Computed values

At the HSE06 level, Fe4NiPt4 (I4/mmm) shows a magnetic moment of 1.76 μB per atom.
According to HSE06, FeZn2 (Cmcm) has a magnetic moment of 0.89 μB per atom.
According to PBEsol, the Co2Ir3W (110) surface (C2/m) (d_slab = 7.6 Å) has a magnetic moment of 0.48 μB per atom.
At the LDA level, the PuRu (110) surface (Pm-3m) (d_slab = 9.4 Å) (remark: doubtful) shows a magnetic moment of 2.16 μB per atom.
At the rMS-RPBEl level, Br2Cl4CsRbRu (I-4m2) shows a magnetic moment of 0.22 μB per atom.
According to PBEsol, the Li3O4Os (010) surface (C2/m) (d_slab = 7.2 Å) (remark: not the ground state) has a magnetic moment of 0.14 μB per atom.
At the PBEsol level, the Co6FeNi5 (001) surface (Immm) (d_slab = 5.2 Å) shows a magnetic moment of 1.39 μB per atom.
According to PBEsol, the manganese tetraboride (010) surface (Pnnm) (d_slab = 8.0 Å) has a magnetic moment of 0.02 μB per atom.